DFT results

tetragonal Mn2IrCo2NiGa2 (space group #115), Cu_Co (site 1 of 2), site fraction 1/8 | DFT (PBEsol) | density of states within about 0.4 eV of the Fermi level: 0.530 states/eV per atom | spin polarisation near the Fermi level: 31.43 % | net spin moment of the cell: 34.05 μB | largest spin moment on one atom: 3.120 μB
NiCu4Al2 (space group R3m) | DFT (PBEsol) | formation energy: -0.1 eV per atom
trigonal potassium technetium fluoride K2TcF6 (space group #147) | r2SCAN meta-GGA (remark: doubtful: the average over energy may be far from the value at the Fermi level itself, and can even change the other way) | density of states within about 0.4 eV of the Fermi level: 0.922 states/eV per atom
tetragonal yttrium cobalt germanide YCoGe (space group #129), neutral V_Y, 24 atoms per supercell | HISS | density of states within about 0.4 eV of the Fermi level: 0.314 states/eV per atom